First-principles data

We ran HSE06+D3 on CH2ClF in P21, No. 4 (remark: without LO-TO splitting) and found that its highest Γ-point phonon frequency is 3212 cm-1.
When In8Au2PdNi in I4/mmm, No. 139 (in the NiPdAu2Sn8 lattice) is calculated with r²SCAN (remark: without LO-TO splitting), the highest Γ-point phonon frequency is 158 cm-1.
We ran HISS on Rb2NaCaF6 in Fm-3m (remark: without LO-TO splitting) and found that its highest Γ-point phonon frequency is 399 cm-1.
We ran GGA-PBEsol on K4IClBr2 in I-4, No. 82 (remark: without LO-TO splitting) and found that its highest Γ-point phonon frequency is 144 cm-1.
We ran PET-OMat-S (machine-learned potential) on GaRh2Zr in I4/mmm, No. 139 (remark: without LO-TO splitting) and found that its highest Γ-point phonon frequency is 216 cm-1.
When B20 RuGe in P213 (-1% uniaxial strain along [110]) is calculated with SevenNet-0 (machine-learned potential) (remark: without LO-TO splitting), the highest Γ-point phonon frequency is 224 cm-1.
When AlNb3C in Pm-3m, No. 221 is calculated with PET-OMat-S (machine-learned potential) (remark: without LO-TO splitting), the highest Γ-point phonon frequency is 650 cm-1.
When Ta5NbC4 in P4/m (at 3 GPa) is calculated with CHGNet 0.3.0 (machine-learned potential) (remark: without LO-TO splitting), the highest Γ-point phonon frequency is 565 cm-1.